Co2GaSn (P4/mmm) by DFT-PBE => density of states within about 0.2 eV of the Fermi energy 0.433 states/eV per atom, Fermi-surface average of v_F 4.690 10⁵ m/s, degree of spin polarisation around E_F 19.10 %, maximum spin magnetic moment on a single atom 0.736 Bohr magnetons
silver(0001) surface (R-3m), 4.7 Å thick layer by DFT-r2SCAN => density of states within about 0.2 eV of the Fermi energy 0.278 states/eV per atom